First-principles data

DFT-PBEsol run on orthorhombic Ru-Cu-Co compound Ru3Cu4Co (Amm2) (remark: doubtful: it relaxed to a cell whose proportions differ from the given one's by over 8%) finished: formation energy from the elements = 0.25 eV atom⁻¹
MACE-MPA-0 (machine-learned potential) run on Mn2Pt3Au3 (Pmmm) finished: formation energy from the elements = -0.20 eV atom⁻¹
PET-OMat-S (machine-learned potential) run on orthorhombic Zr-Co-Ni compound Zr2CoNi (Amm2) finished: formation energy from the elements = -0.42 eV atom⁻¹
rVV10 run on rhombohedral SnGeSeTe (R3m) finished: formation energy from the elements = -0.27 eV atom⁻¹